{"compound": "Ti3TaSi8", "space_group": "C222, no. 21", "method": "r²SCAN", "a-axis lattice constant [Å]": 8.247, "lattice parameter b [Å]": 8.544, "c [Å]": 4.796, "volumetric mass density [g/cm³]": 5.397, "mean nearest-neighbour distance [Å]": 2.530}
{"compound": "Zn4Sn2SiGeN8", "space_group": "P1, no. 1", "system": "-3% biaxial strain in the (001) plane", "method": "PBE", "a-axis lattice constant [Å]": 5.191, "lattice parameter b [Å]": 5.488, "c [Å]": 6.758, "volumetric mass density [g/cm³]": 6.138, "mean nearest-neighbour distance [Å]": 1.892, "shortest Zn–neighbor distance in the first coordination shell [Å]": 2.015}
{"compound": "PtIrGeSi", "space_group": "Pmn21, no. 31", "system": "-2% uniaxial strain along [010]", "method": "PBEsol", "a-axis lattice constant [Å]": 3.624, "lattice parameter b [Å]": 5.391, "c [Å]": 6.132, "volumetric mass density [g/cm³]": 13.53, "mean nearest-neighbour distance [Å]": 2.435, "shortest Pt–neighbor distance in the first coordination shell [Å]": 2.442}
{"compound": "Pb3ZrO5", "space_group": "I4/mcm, no. 140", "method": "PBEsol", "a-axis lattice constant [Å]": 6.929, "c [Å]": 12.01, "volumetric mass density [g/cm³]": 9.136, "mean nearest-neighbour distance [Å]": 2.194, "shortest Zr–neighbor distance in the first coordination shell [Å]": 1.951, "first-shell Zr bond distance (max.) [Å]": 1.951}
{"compound": "NiAs-type manganese selenide", "system": "+2% biaxial strain in the (0001) plane", "method": "PBE", "a-axis lattice constant [Å]": 3.860, "c [Å]": 6.069, "volumetric mass density [g/cm³]": 5.680, "mean nearest-neighbour distance [Å]": 2.696, "shortest Se–neighbor distance in the first coordination shell [Å]": 2.696, "first-shell Se bond distance (max.) [Å]": 2.696, "measured": "unstrained MnSe (NiAs type, P63/mmc): a = 3.87, c = 6.3 Å (powder, 4.2 K, neutron diffraction); unstrained MnSe (cubic, Fm-3m): density 5.45 g/cm³ (298 K)"}
{"compound": "Na3CaYSe4", "space_group": "P-43m, no. 215", "method": "PBE", "a-axis lattice constant [Å]": 6.559, "volumetric mass density [g/cm³]": 3.023, "mean nearest-neighbour distance [Å]": 2.826}
{"compound": "Rh2NiAgAl12", "space_group": "I4/mmm, no. 139", "system": "at 4 GPa", "method": "PBEsol", "a-axis lattice constant [Å]": 3.951, "c [Å]": 29.72, "volumetric mass density [g/cm³]": 4.982, "mean nearest-neighbour distance [Å]": 2.644, "shortest Ag–neighbor distance in the first coordination shell [Å]": 2.638, "first-shell Ag bond distance (max.) [Å]": 2.794}
{"compound": "Cd2Hg2SeTe3", "space_group": "R3m", "method": "r²SCAN", "a-axis lattice constant [Å]": 4.582, "c [Å]": 44.67, "volumetric mass density [g/cm³]": 6.673, "mean nearest-neighbour distance [Å]": 2.772, "shortest Te–neighbor distance in the first coordination shell [Å]": 2.823, "first-shell Te bond distance (max.) [Å]": 2.845}